Calculated properties

crystal	case	method	remark	shift on doping of the lowest level into which the conduction band edge splits [eV]	spectral weight of the lowest level into which the conduction band edge splits [%]	shift on doping of the second-lowest level into which the conduction band edge splits [eV]	spectral weight of the second-lowest level into which the conduction band edge splits [%]
2H-WSe2 (P63/mmc) with a substitutional Br_Se density of 5.0×10²⁰ cm⁻³ (1.56% of the Se sublattice)	bulk layered crystal, periodic array of neutral dopants, at the undoped r2SCAN+rVV10 lattice, no spin-orbit coupling	r2SCAN on r2SCAN+rVV10 geometries	not checked against measurements	-0.088	62	-0.027	30
SiGe (F-43m) with a substitutional selenium concentration of 1.5×10²¹ cm⁻³ (6.25% of the silicon sublattice)	ordered alloy, periodic array of neutral dopants, at the undoped r2SCAN lattice, site symmetry -43m, no spin-orbit coupling	LAK on r2SCAN geometries	not checked against measurements; its carriers are neither clearly free nor bound; the conduction band edge is ill-defined	-0.385	50	0.149	44